First-principles data

Crystal, Symmetry, Functional, Direct absorption onset at α = 1 μm⁻¹ [eV], Calculated offset of the absorption onset above the band gap [eV], Direct absorption onset at α = 10 μm⁻¹ [eV], Direct absorption coefficient at 589 nm [per μm], Ideal PCE at 0.5 μm absorber thickness (direct transitions only) [%]
Na5LiMn2(CO3)2(PO4)2, "Pm, #6", r2SCAN+U shifted to the HSE06 gap, 6.23, 1.18, 7.69, 0.00, 0.0